Formula, System, Functional, Remark, Total energy relative to the perovskite end members (0.5 SrTiO3 + 0.5 CaZrO3) [meV per formula unit]
a (111) superlattice of perovskite SrTiO3 and CaZrO3, "2 and 2 cation planes in turn, stress-free", PBEsol, not checked against measurements, 106.0